## adsorbed B2H6 on alpha-cristobalite SiO2(101), 4.9 single SiOH/nm², adsorbed without dissociation, 0.61/nm²
r²SCAN+rVV10 results
slab deformation energy: 0.03 eV
E_def(adsorbate): 0.00 eV
adsorbate-surface interaction energy E_int at the adsorbed geometry: -0.32 eV
change in nonlocal dispersion energy on adsorption: -0.15 eV

## TiCl4 on fluorinated monoclinic HfO2(-111) with 18.3 F/nm², adsorbed without dissociation, 0.76/nm²
r²SCAN+rVV10 results
remark: partly dissociated, with a bond stretched by over 18%; the surface is metastable, as it has a lower form; a bond of the surface opens
slab deformation energy: 2.17 eV
E_def(adsorbate): 2.17 eV
adsorbate-surface interaction energy E_int at the adsorbed geometry: -5.38 eV
change in nonlocal dispersion energy on adsorption: -0.51 eV
change in zero-point vibrational energy on adsorption: 0.03 eV
highest harmonic ν̃ of the adsorbate: 477 cm-1

## HNEt2 adsorbed on Si(100)-(2×1), with one OH and one H on each dimer, and every OH on the same side of the row, adsorbed without dissociation, 0.85/nm²
r²SCAN+rVV10 results
slab deformation energy: 0.20 eV
E_def(adsorbate): 0.02 eV
adsorbate-surface interaction energy E_int at the adsorbed geometry: -1.14 eV
change in nonlocal dispersion energy on adsorption: -0.29 eV

## atomic I adsorbed on hydroxylated α-Al2O3(0001), with 15.3 bridging OH per nm², 0.73/nm² coverage
r²SCAN+rVV10 results
slab deformation energy: 0.11 eV
adsorbate-surface interaction energy E_int at the adsorbed geometry: -0.97 eV
change in nonlocal dispersion energy on adsorption: -0.19 eV
change in zero-point vibrational energy on adsorption: 0.01 eV